With PBEsol, we obtain for HfSiO4 in No. 216 (biaxially strained by +2% in the (111) plane) (remark: doubtful) an orientationally averaged effective hole mass (harmonic average) of 1.772 mₑ.

Calculations on AlInMgO4 in No. 160 (+2% [1-100] uniaxial strain) with PBE+D3(BJ) (remark: doubtful) yield an orientationally averaged effective hole mass (harmonic average) of 2.829 mₑ.

Calculations on TaScO4 in No. 36 with PBE (remark: doubtful) yield an orientationally averaged effective hole mass (harmonic average) of 1.487 mₑ.

With r2SCAN, we obtain for cubic K2TeCl6 (pressurized to 2 GPa) an orientationally averaged effective hole mass (harmonic average) of 1.582 mₑ.

Calculations on SnAl2HfO6 in P4/mmm with LAK yield an orientationally averaged effective hole mass (harmonic average) of 0.414 mₑ.

Calculations on calcite-type GaBO3 (uniaxial strain ∥ [1-100]: -1.5%, transverse dimensions constant) with LDA yield an orientationally averaged effective hole mass (harmonic average) of 1.361 mₑ.

With PW91, we obtain for NbLaBa2O6 in No. 12 (remark: doubtful) an orientationally averaged effective hole mass (harmonic average) of 1.756 mₑ.

Calculations on TiZrO4 in No. 11 with PBEsol yield an orientationally averaged effective hole mass (harmonic average) of 2.005 mₑ.

With r2SCAN, we obtain for K2PO3F in No. 62 (-1.2% [100] uniaxial strain) (remark: doubtful) an orientationally averaged effective hole mass (harmonic average) of 3.417 mₑ.

Calculations on AlScLuLaO6 in No. 146 with mBJ yield an orientationally averaged effective hole mass (harmonic average) of 2.034 mₑ.

With mBJ, we obtain for ZrGe2O6 in No. 21 an orientationally averaged effective hole mass (harmonic average) of 4.828 mₑ.

Calculations on AlIn2P2As in No. 156 with r²SCAN+D4 yield an orientationally averaged effective hole mass (harmonic average) of 0.198 mₑ.

With PBE, we obtain for Mg2GeSnN4 in No. 7 (+2% equibiaxial strain in (001), other strain components zero) an orientationally averaged effective hole mass (harmonic average) of 0.508 mₑ, an energy difference ΔE with respect to the unstrained lattice of 9.351 meV per atom and a direction-averaged in-plane stress σip (positive for tension) of 5.651 GPa.

Calculations on InGa3Te4 in P3m1 (-1.6% biaxial strain in the (0001) plane) with LDA (remark: doubtful: the gap is so narrow that the bands may be inverted) yield an orientationally averaged effective hole mass (harmonic average) of 0.126 mₑ.

With rev-vdW-DF2, we obtain for PHF2 in P212121 (remark: doubtful) an orientationally averaged effective hole mass (harmonic average) of 1.568 mₑ.

With PBEsol, we obtain for low cristobalite (SiO2) an orientationally averaged effective hole mass (harmonic average) of 1.787 mₑ.

With PBEsol, we obtain for TaSr2ScO6 in No. 25 (remark: doubtful) an orientationally averaged effective hole mass (harmonic average) of 1.434 mₑ.

Measurements on GaSe (P63/mmc) find a hole mass of 0.8 m_e (hexagonal, in the basal plane). Calculations on β-GaSe in No. 194 with PBE+D3(BJ) yield an orientationally averaged effective hole mass (harmonic average) of 0.215 mₑ.

With PBEsol, we obtain for InScO3 in No. 155 (R32 ordering, 88% unlike pairs) (remark: doubtful) an orientationally averaged effective hole mass (harmonic average) of 1.808 mₑ.

Experimentally, TiO2 (anatase, I41/amd) has a hole mass of 0.8 m_e (298 K). Calculations on TiO2 in No. 137 with r2SCAN (remark: doubtful) yield an orientationally averaged effective hole mass (harmonic average) of 1.260 mₑ.

Calculations on WO2F2 in No. 26 (+2% equibiaxial strain in (100), other strain components zero) with LDA yield an orientationally averaged effective hole mass (harmonic average) of 1.716 mₑ, an energy difference ΔE with respect to the unstrained lattice of 9.780 meV per atom and a direction-averaged in-plane stress σip (positive for tension) of 3.870 GPa.

Calculations on GeSiO4 in P321 (-1.6% biaxial strain in the (0001) plane) with r2SCAN yield an orientationally averaged effective hole mass (harmonic average) of 2.138 mₑ, an energy difference ΔE with respect to the unstrained lattice of 2.480 meV per atom and a direction-averaged in-plane stress σip (positive for tension) of -1.142 GPa.

Calculations on SnGeO4 in No. 109 (biaxially strained by +3% in the (001) plane) with PBEsol yield an orientationally averaged effective hole mass (harmonic average) of 1.449 mₑ, an energy difference ΔE with respect to the unstrained lattice of 15.92 meV per atom and a direction-averaged in-plane stress σip (positive for tension) of 7.704 GPa.

With optB88-vdW, we obtain for SrBa3O4 in No. 221 (+4.5% [001] uniaxial strain) an orientationally averaged effective hole mass (harmonic average) of 0.917 mₑ, an energy difference ΔE with respect to the unstrained lattice of 14.21 meV per atom and a longitudinal stress in uniaxial tension (+) or compression (−) of 4.505 GPa.